Computed values

[MACE-MPA-0 (machine-learned potential)] hafnium chromium nitride Hf3Cr2N5 in R-3m: E_form = -1.3 eV atom⁻¹
[DFT (PBE)] palladium platinum cobalt oxide PdPtCo2O4 in P2/m, +1.5% (010) biaxial strain: maximum distance from Pd to its first-shell neighbors = 2.050 angstrom, (010) out-of-plane strain = -1.159 %